With r2SCAN meta-GGA, we obtain for antisite carbon on the silicon sublattice in 3C-SiC (space group No. 216) (3C polytype, charge 0, Td symmetry, local vibrational mode: the 2nd highest of 2, 3-fold degenerate, in a phonon gap) a share of the mode's kinetic energy (on a C 1.68 Å from the defect's C, the highest in share of 4 such) of 0.17, a share of the mode's kinetic energy (on a C 1.68 Å from the defect's C, the 2nd highest in share of 4 such) of 0.17, a share of the mode's kinetic energy (on a C 1.68 Å from the defect's C, the 3rd highest in share of 4 such) of 0.16, a share of the mode's kinetic energy (on a C 1.68 Å from the defect's C, the 4th highest in share of 4 such) of 0.14 and a share of the mode's kinetic energy (on the defect's C) of 0.14.

Calculations on nitrogen on a lattice site paired with gold on a lattice site in Si (charge 0, C3v symmetry, local vibrational mode: the only one, 2-fold degenerate) with r2SCAN meta-GGA (remark: the ground state's spin is unsure; another spin is lower in r2SCAN) yield a share of the mode's kinetic energy (on the defect's N) of 0.78, a share of the mode's kinetic energy (on a Si 1.85 Å from the defect's N, the highest in share of 3 such) of 0.07, a share of the mode's kinetic energy (on a Si 1.85 Å from the defect's N, the 2nd highest in share of 3 such) of 0.07 and a share of the mode's kinetic energy (on a Si 1.85 Å from the defect's N, the 3rd highest in share of 3 such) of 0.07.